Calculated properties

Task: estimate the GGA-PBEsol result for the (110) surface of YHfCu4 in P4/mmm (9.4 Å film).
Answer: work function 3.8 eV

Task: estimate the r²SCAN result for MgSc5Zn4 in P4/mmm.
Answer: density of states within about 0.4 eV of the Fermi level 0.785 states/eV per atom

Q: What does optPBE-vdW give for the (101) surface of CaTaGe in P4/nmm (3.6 Å thick)?
A: The density of states within about 0.2 eV of the Fermi level is 1.007 states/eV per atom.

Task: estimate the r²SCAN result for a silicon-for-germanium substitution (Si$_{\mathrm{Ge}}$) in Cu$_2$HgGeSe$_3$Te in Cm (substitution level 1/4).
Answer: density of states within about 0.4 eV of the Fermi level 0.129 states/eV per atom

Q: What does GGA-PBEsol give for the (100) surface of Hf2CuGe in P21/m (9.9 Å film)?
A: The mean distance to the nearest neighbour is 2.564 Å, the distance between the film's outermost nuclei is 7.489 Å and the shortest distance between two atoms is 2.444 Å.

Task: estimate the r²SCAN result for the (110) surface of Sc$_3$BC$_3$ in P4/mmm (7.0 Å thick).
Answer: surface energy 1.3 J/m2

Q: What does r²SCAN give for the (010) surface of ordered AlAs$_{0.5}$Sb$_{0.5}$ in Pmc2$_1$ (7.2 Å thick)?
A: The electron affinity is 3.9 eV.

Q: What does r²SCAN give for an iridium-for-cobalt substitution (Ir$_{\mathrm{Co}}$) in Be$_4$CoAl in F-43m (substitution level 1/8)?
A: The lattice constant a is 5.959 Å, the mean distance from the doped site to its 16 nearest neighbours is 2.521 Å and the change in volume per atom is 1.149 %.

Q: What does rVV10 give for a phosphorus-for-sulfur substitution (P$_{\mathrm{S}}$) (site 6 of 7) in ordered W$_{0.75}$Mo$_{0.25}$S$_{1.75}$Se$_{0.25}$ in Pm (substitution level 1/28)?
A: The substitution energy is 1.8 eV.

Q: What does optB86b-vdW give for the (100) surface of V3Si2 in P4/mbm (12.6 Å film) (remark: doubtful: it includes the strain energy of another functional's geometry)?
A: The surface energy is 2.8 J/m2.

Task: estimate the HSE result for the (10-10) surface of LuIrAl in P-62m (17.9 Å thick) (remark: doubtful: it includes the strain energy of another functional's geometry).
Answer: surface energy 1.7 J/m2

Task: estimate the r2SCAN+rVV10 result for a freestanding sheet of Pb$_2$GeBr$_6$ in P-31m (number of layers: 1).
Answer: electron affinity 4.1 eV

Q: What does MS-PBEl give for the (100) surface of PtSi in I4/mcm (8.2 Å thick)?
A: The density of states within about 0.2 eV of the Fermi level is 0.385 states/eV per atom.

Q: What does HSE give for Zn substituting for Li in LiSb3O8 in P21/c (1 in 4)?
A: The calculated widest gap near the Fermi level is 2.562 eV and the calculated gap between filled and empty levels is 0.000 eV.

Q: What does PBEsol+DMFT give for Cs$_2$InCrBr$_6$ in Fm-3m (remark: not the ground state)?
A: The largest lasting moment of a d shell in the paramagnet is 3.314 μB and the largest instantaneous moment of a d shell is 3.483 μB.

Q: What does BLYP give for YCu4 in Fmmm?
A: The density of states within about 0.4 eV of the Fermi level is 0.447 states/eV per atom.

Task: estimate the LDA result for the (001) surface of Y3Ge2Si2 in C2/m (13.4 Å film) (remark: doubtful: it includes the strain energy of another functional's geometry).
Answer: surface energy 1.3 J/m2

Q: What does r²SCAN give for a selenium-for-antimony substitution (Se$_{\mathrm{Sb}}$) in GaAl$_5$As$_5$Sb in P3m1 (substitution level 1/4)?
A: The lattice constant a is 4.061 Å, the lattice constant c is 19.91 Å, the mean distance from the doped site to its 4 nearest neighbours is 2.575 Å and the change in volume per atom is -0.769 %.

Q: What does WC give for a neutral vacancy on the iodine sublattice (V$_{\mathrm{I}}$) in a sheet of YInI$_6$ (vs. pure elements, 32 atoms/cell) (remark: doubtful: it includes the strain energy of another functional's geometry)?
A: The formation energy is 2.0 eV.

Task: estimate the TM result for ordered Ba$_{0.5}$Sr$_{0.125}$Ca$_{0.375}$Te in R-3m (remark: doubtful: it includes the strain energy of another functional's geometry).
Answer: energy of mixing from BaSrTe2 and BaCaTe2 in the R-3m structure 3.791 meV/atom

Q: What does optB88-vdW give for the (001) surface of LaRhIn$_2$ in Cmcm (7.9 Å thick)?
A: The density of states within about 0.2 eV of the Fermi level is 0.706 states/eV per atom.

Q: What does r2SCAN+SOC give for a neutral Al vacancy in Ti5AlSb2 in C2/c (32-atom cell)?
A: The density of states within about 0.4 eV of the Fermi level is 0.958 states/eV per atom.

Q: What does r²SCAN give for a neutral Mg interstitial in MgCd5Te6 in P2 (24-atom cell)?
A: The calculated widest gap near the Fermi level is 1.289 eV and the calculated gap between filled and empty levels is 0.000 eV.

Task: estimate the r²SCAN result for ScPd7As2 in I4/mmm.
Answer: volume 16 Å³/atom

Task: estimate the HSE result for Al substituting for As in Pt5ZnAs in P4/mmm (1 in 4).
Answer: density of states within about 0.4 eV of the Fermi level 0.410 states/eV per atom

Task: estimate the r²SCAN result for a neutral vacancy on the aluminum sublattice (V$_{\mathrm{Al}}$) in AlB$_3$N$_4$ in P-43m (calculated in a cell of 64 atoms).
Answer: net spin moment of the cell 3 μB

Task: estimate the WC result for neutral tellurium on the selenium site (Te$_{\mathrm{Se}}$) in a sheet of Te$_2$As$_2$Se (calculated in a cell of 60 atoms).
Answer: ionization potential 4.8 eV

Q: What does GGA-PBEsol give for ZnAl$_2$O$_4$ spinel?
A: The calculated widest gap near the Fermi level is 3.966 eV and the calculated gap between filled and empty levels is 3.966 eV.

Task: estimate the r2SCAN+D3(BJ) result for BiSbS$_2$I$_2$ in Pmn2$_1$.
Answer: hole mass (harmonic mean over directions) 0.656 m_e

Task: estimate the M06-2X result for rocksalt MgSe.
Answer: calculated widest gap near the Fermi level 5.303 eV and calculated gap between filled and empty levels 5.303 eV
As measured, MgSe (zinc blende, F-43m) has a band gap of 4.05 eV (300 K).

Q: What does HSE give for TiWGe$_2$Si$_2$ in F222?
A: The calculated band gap is 0.0 eV.

Task: estimate the HSE result for a selenium-for-tellurium substitution (Se$_{\mathrm{Te}}$) (site 5 of 7) in Cd$_4$Hg$_3$Te$_7$ in C2 (substitution level 1/14).
Answer: lattice constant a 6.537 Å, lattice constant b 45.66 Å, lattice constant c 4.623 Å, mean distance from the doped site to its 4 nearest neighbours 2.697 Å and change in volume per atom -1.376 %